Computed values

Crystal, Symmetry, Functional, ⟨V_Bader⟩(Sc) [Å3], ⟨V_Bader⟩(Pt) [Å3], ⟨V_Bader⟩(Ga) [Å3], ⟨V_Bader⟩(Ge) [Å3]
Sc₂Pt₂GaGe₃, Cm, r2SCAN meta-GGA, 11.4, 23.1, 16.5, 17.9